Within HSEsol, a cadmium-on-silicon substitution in alpha-quartz SiO2 (lowest-energy configuration for each charge state) (remark: the supercell may bias an open shell's anisotropy; not checked against measurements) is found to have a dΔE_f/dε for (001) in-plane biaxial strain (positive in tension), q = -1, εF = 0 at the VBM of -113 meV/%, a strain derivative of the defect formation energy for uniaxial stress along [100] (tensile strain positive), charge state -1, EF at the VBM, minimum over defect orientations of -79 meV/% and a max. dE_f/dε over orientations (uniaxial stress ∥ [100], tensile ε > 0, q = -1, EF = E_VBM) of 5 meV/%.
Within rev-vdW-DF2, SiN(CH3)2/δ-Ni2Si(100) (Ni-terminated, axes b < a < c) is found to have a net adsorbate charge (Bader partitioning of the electron density) of 0.49 e, a Δφ on adsorption at 1.05 nm² per adsorbate of -0.55 eV and a wavenumber of the stiffest harmonic adsorbate mode of 3011 cm^-1.